DFT results

Calculations on BePbS2 in R-3m, #166 (at p = 1.5 GPa) with DFT (PBEsol) yield a cell volume per atom of 17.7 Å³ per atom.

With PET-MAD-S 1.6+D3(BJ) (machine-learned potential), we obtain for TiAg2Cl6 in R-3, #148 (using the Ag2ZrCl6 cell parameters) a B0 of 12 GPa.

With PBEsol+D3, we obtain for C3H5NTe2 in P-1, #2 (at p = 4 GPa) (remark: doubtful) an effective mass of electrons of 1.05 m_e.

With HSE06+D3(BJ), we obtain for VTi3S3Se5 in P3m1, #156 (-1.5% uniaxial deformation along [1-100]) a computed Eg of 0.00 eV.

Calculations on NiAg2CuAl4 in P3m1 with PET-OMat-S (machine-learned potential) yield a lowest zone-centre optic mode frequency (negative when imaginary) of 42.61 cm^-1.

Calculations on Sn2Ge2As3P in C2, #5 with DFT (r2SCAN) yield a formation energy per atom of 0.16 eV atom⁻¹.

With TM, we obtain for Bi2CaHg2Na2 in R-3m, #166 (biaxial ε∥ = +2%, (0001) plane) a computed Eg of 0.00 eV.

With HSEsol, we obtain for ZrHfS2Se2 in P2/m, #10 a computed Eg of 1.05 eV.

With HLE17, we obtain for Ti4Zr2GeAs2 in Amm2, #38 (biaxial ε∥ = +1%, (001) plane) a mean density of states in a window of roughly ±0.2 eV centred on EF of 0.546 states/eV per atom.

With optB88-vdW, we obtain for GeC in P-6m2, #187 (remark: doubtful: it includes the strain energy of another functional's geometry) a formation energy per atom of 1.57 eV atom⁻¹.

Calculations on chalcopyrite GaCuSe2 (biaxial ε∥ = -0.8%, (110) plane) with DFT (r2SCAN) yield a computed Eg of 0.60 eV. As measured, unstrained GaCuSe2 (chalcopyrite, I-42d) has a band gap of 1.7 eV.

Calculations on Cu2SrO4 in I4_1/a, #88 (under +2.4% shear between [110] and [001]) with DFT (r2SCAN) (remark: doubtful: two programs disagree under PBEsol) yield an effective mass of electrons of 5.88 m_e.